First-principles data

The reaction [C4H9O3P]H* + Ru(EtCp)(dmpd) → [C4H9O3P]Ru(EtCp)* + Hdmpd (Ru(EtCp)(dmpd) = (2,4-dimethylpentadienyl)(ethylcyclopentadienyl)ruthenium) at a full inhibitor layer of butylphosphonic acid (bound by BuPO3H2 + OH* → PC4H10O3* + H2O; 3.4 per nm²) on amorphous SiO2 surface with an OH density of 4.1 nm⁻² (1.45 nm² surface unit cell) was studied in r²SCAN+rVV10 (remark: an unconfirmed saddle; one patch of a glass that a learned potential made; the slab has a lower form), where its Bader charge of the reacting O atom at the transition state equals -1.43 e, its Bader charge of the reacting H atom at the transition state equals 0.63 e, its Bader charge of the reacting Ru atom at the transition state equals 0.74 e and its Bader charge of the reacting C atom at the transition state equals -0.11 e. The reaction O-H* + Ru(tmm)(CO)3 → O-Ru(CO)3(tmm·H)* (Ru(tmm)(CO)3 = tricarbonyl(trimethylenemethane)ruthenium) at a full inhibitor layer of acetylacetone (enol) (bound by Hacac + OH* → C5H7O2* + H2O; 3.3 per nm²) on amorphous HfO2 surface with an OH density of 6.7 nm⁻² (1.19 nm² surface unit cell) was studied in r²SCAN+rVV10 (remark: a surface atom is drawn up, over an unknown barrier; an unconfirmed saddle; one patch of a glass that a learned potential made), where its Bader charge of the reacting O atom at the transition state equals -1.19 e, its Bader charge of the reacting H atom at the transition state equals 0.43 e, its Bader charge of the reacting Ru atom at the transition state equals 1.05 e and its Bader charge of the reacting C atom at the transition state equals -0.17 e. The reaction C4H9S* → C4H8 + S* + H* at a full inhibitor layer of butanethiol (bound by BuSH + OH* → C4H9S* + H2O; 2.7 per nm²) on amorphous TiO2 with 4.1 OH per nm² (1.46 nm² cell) was studied in r²SCAN+rVV10 (remark: one patch of a glass that a learned potential made), where its Bader charge of the reacting O atom at the transition state equals -1.15 e, its Bader charge of the reacting S atom at the transition state equals -0.86 e and its Bader charge of the reacting H atom at the transition state equals 0.41 e. The reaction Ru(tmm)(CO)3 → Ru(tmm)(CO)2* + CO (Ru(tmm)(CO)3 = tricarbonyl(trimethylenemethane)ruthenium) on disordered RuO2 on Ru(0001) with an OH density of 3.8 nm⁻² (ruthenium native-oxide model) (1.57 nm² surface unit cell) was studied in r²SCAN+rVV10 (remark: one patch of a glass that a learned potential made; other bonds change too), where its Bader charge of the reacting O atom at the transition state equals -0.90 e, its Bader charge of the reacting Ru atom at the transition state equals 0.96 e and its Bader charge of the reacting C atom at the transition state equals 0.97 e. The reaction O-[C4H12NSi]* + Hf(NMe2)4 → O-Hf(NMe2)3* + [C4H12NSi]NMe2* (Hf(NMe2)4 = tetrakis(dimethylamido)hafnium) at a full inhibitor layer of bis(dimethylamino)dimethylsilane (bound by SiMe2(NMe2)2 + H* → SiC4H12N* + C2H7N; 2.3 per nm²), less one molecule per cell, on hydroxylated m-ZrO2(-111) with 4.5 bridging OH/nm² (1.33 nm² surface unit cell) was studied in r²SCAN+rVV10 (remark: an unconfirmed saddle), where its Bader charge of the reacting O atom at the transition state equals -1.37 e, its Bader charge of the reacting Si atom at the transition state equals 2.97 e, its Bader charge of the reacting Hf atom at the transition state equals 2.50 e and its Bader charge of the reacting N atom at the transition state equals -1.43 e. Within r²SCAN+rVV10, the reaction O-[C2H6ClSi]* + MoCl5 → O-MoCl4* + [C2H6ClSi]Cl at a full inhibitor layer of dichlorodimethylsilane (bound by SiMe2Cl2 + H* → SiC2H6Cl* + HCl; 3.6 per nm²), less one molecule per cell, on amorphous Al2O3 surface with an OH density of 7.2 nm⁻² (1.11 nm² surface unit cell) (remark: an unconfirmed saddle; one patch of a glass that a learned potential made; the slab has a lower form) is found to have a Bader charge of the reacting O atom at the transition state of -1.34 e, a Bader charge of the reacting Si atom at the transition state of 2.94 e, a Bader charge of the reacting Mo atom at the transition state of 2.19 e and a Bader charge of the reacting Cl atom at the transition state of -0.64 e. Within r²SCAN+rVV10, the reaction [C2H5O]* + Mo(CO)6 → [C2H5O]Mo(CO)5* + CO at a full inhibitor layer of ethanol (bound by EtOH → C2H5O* + ½ H2; 5.9 per nm²) on clean Mo(110) surface (1.54 nm² surface unit cell) is found to have a Bader charge of the reacting O atom at the transition state of -1.20 e, a Bader charge of the reacting Mo atom at the transition state of 1.41 e and a Bader charge of the reacting C atom at the transition state of 1.04 e. Within r²SCAN+rVV10, the etch step *W + *O → WO(g) (the W is an adatom, and takes O from the terrace) on W(110) with its terrace covered by 0.9 O per nm² (surface unit cell of 1.13 nm²) is found to have a Bader charge of the reacting O atom at the transition state of -1.18 e. Within r²SCAN+rVV10, the reaction C3H9Si* + H2 → C3H10Si + H* at a full inhibitor layer of (dimethylamino)trimethylsilane (bound by SiMe3(NMe2) + H* → SiC3H9* + C2H7N; 2.0 per nm²) on beta-Si3N4 (0001) with 6.0 OH and 6.0 NH groups per nm² (1.50 nm² surface unit cell) (remark: the slab has a lower form) is found to have a Bader charge of the reacting O atom at the transition state of -1.56 e and a Bader charge of the reacting Si atom at the transition state of 2.96 e. Within r²SCAN+rVV10, the reaction Mo(CO)6 → Mo(CO)5* + CO on O-terminated TiN(111) with 1 ML O on the sites of the next N layer and H on 1/3 of the O atoms (0.93 nm² surface unit cell) (remark: the saddle may be that of another motion) is found to have a Bader charge of the reacting O atom at the transition state of -1.23 e, a Bader charge of the reacting Mo atom at the transition state of 1.38 e and a Bader charge of the reacting C atom at the transition state of 1.18 e. Within r²SCAN+rVV10, the reaction Ru(tmm)(CO)3 → Ru(tmm)(CO)2* + CO (Ru(tmm)(CO)3 = tricarbonyl(trimethylenemethane)ruthenium) at a full inhibitor layer of ethanol (bound by EtOH + OH* → C2H5O* + H2O; 5.6 per nm²), less one molecule per cell, on OH-covered Cu2O(100) (5.6 bridging OH per nm²), a model for native Cu oxide (1.43 nm² surface unit cell) is found to have a Bader charge of the reacting O atom at the transition state of -1.18 e, a Bader charge of the reacting Ru atom at the transition state of 0.81 e and a Bader charge of the reacting C atom at the transition state of 0.74 e. The reaction H2O(g) → OH* + H* (dissociative adsorption; OH goes to the Ga rest atom and H to the Ga adatom) at an adatom and the nearest rest atom (bare Ga and bare Ga) on clean (2×2)-reconstructed GaN(0001) with gallium adatoms (surface cell area 1.05 nm²) was studied in r²SCAN+rVV10, where its Bader charge of the reacting O atom at the transition state equals -1.18 e and its Bader charge of the reacting H atom at the transition state equals 0.02 e. The reaction Ru(tmm)(CO)3 → Ru(tmm)(CO)2* + CO (Ru(tmm)(CO)3 = tricarbonyl(trimethylenemethane)ruthenium) at a full inhibitor layer of acetylacetone (enol) (bound by Hacac + OH* → C5H7O2* + H2O; 3.1 per nm²), less one molecule per cell, on amorphous Ta2O5 surface with an OH density of 4.7 nm⁻² (1.27 nm² surface unit cell) was studied in r²SCAN+rVV10 (remark: an unconfirmed saddle; one patch of a glass that a learned potential made; the slab has a lower form), where its Bader charge of the reacting O atom at the transition state equals -1.24 e, its Bader charge of the reacting Ru atom at the transition state equals 0.87 e and its Bader charge of the reacting C atom at the transition state equals 1.19 e. The etch step HBr(g) → Br (on 1 Ga) + H (on 1 O) (HBr splitting its H-Br bond, starting over Ga and O) on fluorinated β-Ga2O3(010), with 2.9 terminal F and 8.7 bridging F per nm² (1.37 nm² supercell) was studied in r²SCAN+rVV10 (remark: the surface is metastable, as it has a lower form; charges from the smooth valence density), where its Bader charge of the reacting O atom at the transition state equals -1.25 e, its Bader charge of the reacting Ga atom at the transition state equals 1.99 e, its Bader charge of the reacting Br atom at the transition state equals -0.29 e and its Bader charge of the reacting H atom at the transition state equals 0.35 e. The reaction iPrOH → OiPr* + H* (by O-H scission; iPrOH = isopropanol) on bare Cu(111) (0.88 nm² cell) was studied in r²SCAN+rVV10, where its Bader charge of the reacting O atom at the transition state equals -1.08 e and its Bader charge of the reacting H atom at the transition state equals 0.11 e. Within r²SCAN+rVV10, the reaction O-H* + HfCl4 → O-HfCl3* + HCl (first ligand exchange) on 4H-SiC(0001), with one OH on each top Si atom (surface cell area 0.98 nm²) (remark: on the hexagonally stacked one of this polytype's two terraces) is found to have a Bader charge of the reacting O atom at the transition state of -1.48 e, a Bader charge of the reacting H atom at the transition state of 0.58 e, a Bader charge of the reacting Hf atom at the transition state of 2.58 e and a Bader charge of the reacting Cl atom at the transition state of -0.65 e.